First-principles data

Q: What does rSCAN give for smithsonite (ZnCO3)?
A: The average electron effective mass is 0.70 m_0.

Q: What does DFT-LDA give for marcasite-type OsP2 (#58)?
A: The average electron effective mass is 0.74 m_0.

Q: What does LAK give for PtK2Br4 (#123) (-1% biaxial strain in the (001) plane)?
A: The average electron effective mass is 0.63 m_0.

Q: What does PBEsol+SOC give for GaBAsSb (#160)?
A: The average electron effective mass is 0.30 m_0.

Task: estimate the r2SCAN meta-GGA result for delafossite CuYO2 (#166).
Answer: average electron effective mass 0.68 m_0

Q: What does DFT (PBE) give for w-BN (P63mc) (+0.8% biaxial strain in the (11-20) plane)?
A: The average electron effective mass is 0.41 m_0.

Task: estimate the DFT (PBEsol) result for half-Heusler TiNiGe (F-43m).
Answer: average electron effective mass 0.88 m_0

Q: What does PBE+D3 give for GaAlAg2Te4 (#82)?
A: The average electron effective mass is 0.09 m_0.